{"formula": "monoclinic hafnium dioxide", "sg": "P2₁/c", "case": "(Al(Hf) + Liᵢ) complex, charge +1, spin 1/2, about C1 symmetry, nucleus: O with 3 Hf at 2.09 to 2.17 Å and 1 O at 2.17 Å, 2.17 Å from the atom with the most spin", "xc": "hybrid DFT (HSE06)", "principal ¹⁷O hyperfine value (smallest in size) [MHz]": 1.26, "principal ¹⁷O hyperfine value (middle in size) [MHz]": 1.43, "principal ¹⁷O hyperfine value (largest in size) [MHz]": -218, "core-polarization part of the isotropic ¹⁷O hyperfine coupling [MHz]": 62.6}
{"formula": "hydroxyl-covered monoclinic ZrO₂(001) with 7.5 bridged OH groups per nm²", "case": "band of the O-H stretch of hydrogen-bonded OH bonded to two Zr (the lower in wavenumber of 2 such; one mode per cell) at the reacting site after the step O-H* + MoO2Cl2 → O-MoO2Cl* + HCl, 1.1 nm² cell", "xc": "r2SCAN+rVV10", "remark": "not checked against measurements; the product may have lower forms", "infrared intensity (per cell, field normal to the surface) [km/mol]": 2.1}
{"formula": "α-aluminium oxide", "case": "(N(O) + Si(Al)) complex, charge +1, spin 1/2, about C1 symmetry, nucleus: O with 1 Si at 1.77 Å and 3 Al at 1.91 to 2.09 Å, 2.7 Å from the atom with the most spin", "xc": "r2SCAN on HSE06 geometries", "remark": "in a test radical the isotropic part was over 25% off the all-electron value", "isotropic ¹⁷O hyperfine coupling a [MHz]": -4.41, "axial ¹⁷O hyperfine coupling b (A∥ = a + 2b) [MHz]": -3.40}
{"formula": "substrate-free HfO₂ film 6 cation layers thick, cut parallel to the (1̄11) plane of the monoclinic P21/c crystal", "case": "with 2 H2O taken up on each face, doped with 2 Gd for Hf and 1 O vacancy per 44 Å² cell, dopants in the second cation layer", "xc": "LDA on r2SCAN+rVV10 geometries", "remark": "the same calculation in r2SCAN+rVV10 missed its lab check", "segregation energy from the film's middle (negative if favorable) [eV per Gd]": -0.301}
{"formula": "second intermediate in Si–O bond cleavage of Si(OH)₃-OSi(OSiH₃)₃ (SiO₂ cluster model) by H₃PO₄ in water", "case": "3 further explicit waters, etchant at 1 mol/L, associative path; at this point: adduct", "xc": "ωB97M-V/SMD//B3LYP-D4", "Si-O Wiberg bond order (bond to the leaving group)": 0.33, "intrinsic atomic orbital charge on the central Si [e]": 1.88, "intrinsic atomic orbital charge on the leaving O [e]": -0.83}
{"formula": "non-crystalline Ta₂O₅ carrying 4.7 OH per nm² of surface", "case": "N atom (in C8H19N2Ta; bonded to C and Ta) of the adsorbed product of the step O-H* + O-Ta(NtBu)(NEt2)2* → (O)2Ta(NtBu)(NEt2)* + HNEt2 (earlier: Ta(NtBu)(NEt2)3 binds at O-H and loses NEt2 as HNEt2), coverage 0.79 per nm²", "xc": "r2SCAN ΔSCF on r2SCAN+rVV10 geometries", "remark": "not checked against measurements; one small patch, and a learned potential made the glass; the surface is metastable, as it has a lower form; the product may have lower forms", "core-level N 1s binding-energy shift (relative to N bonded to C and Ta in gaseous Ta(NtBu)(NEt2)3) [eV]": -0.55, "initial-state part of the N 1s shift (relative to N bonded to C and Ta in gaseous Ta(NtBu)(NEt2)3) [eV]": 0.28, "final-state (screening) part of the N 1s shift (relative to N bonded to C and Ta in gaseous Ta(NtBu)(NEt2)3) [eV]": -0.83}
{"formula": "4H-carborundum", "case": "(Be(Si) + Cl(C)) complex, on the hexagonal site of C and the quasi-cubic site of Si, net spin 1 μB at charge 0 and 0 μB at charge -1", "xc": "DD-r2SCAN", "remark": "depends on the cell's size; such barriers missed their lab check, and real ones can be far lower", "classical capture barrier from the configuration-coordinate curves (electron capture at charge 0) [eV]": 0.00, "Marcus capture barrier (electron capture at charge 0) [eV]": 0.00}
{"formula": "In-Ga-Zn oxide (amorphous, 5:1:3 metal atomic ratio)", "case": "In atom (bonded to 5 O; 3.83 Å from the defect) at an O vacancy holding one H (charge -1; as H on metal; the missing O was bonded to 3 In and 1 Zn; nearest metals In at 1.6 Å, In at 2.0 Å, Zn at 2.1 Å, In at 2.7 Å and In at 3.4 Å)", "xc": "DFT (r2SCAN)", "remark": "such values missed their lab check, which had only other elements; a learned potential made the glass; it may ionize in a larger cell; metals trap two of the electrons, and in HSE06 such forms are almost never as stable as charge +1", "quadrupole coupling C_Q of ¹¹⁵In [MHz]": -227, "field-gradient asymmetry η": 0.27}